monoclinic LaPdF7 (space group P21/c, no. 14) by r²SCAN -> field gradient Vzz (La) -9.88 ×10²¹ V/m², field gradient's asymmetry (La) 0.50, quadrupole coupling size (La) 49.2 MHz, highest NQR line (La) 10.3 MHz
cubic Sc4Sn3 (space group I-43d, no. 220) by r²SCAN -> field gradient Vzz (Sc) 0.07 ×10²¹ V/m², field gradient's asymmetry (Sc) 0.00, quadrupole coupling size (Sc) 0.389 MHz, highest NQR line (Sc) 0.083 MHz, field gradient Vzz (Sn) 5.62 ×10²¹ V/m², field gradient's asymmetry (Sn) 0.00
cubic Al3Ge (space group Pm-3m, no. 221) by r²SCAN -> field gradient Vzz (Al) -0.95 ×10²¹ V/m², field gradient's asymmetry (Al) 0.00, quadrupole coupling size (Al) 3.37 MHz, highest NQR line (Al) 1.01 MHz, field gradient Vzz (Ge) 0.00 ×10²¹ V/m²
trigonal Sc3Cu8In (space group P3m1, no. 156) by r²SCAN -> field gradient Vzz (In) 1.50 ×10²¹ V/m², field gradient's asymmetry (In) 0.00, quadrupole coupling size (In) 28.1 MHz, highest NQR line (In) 4.68 MHz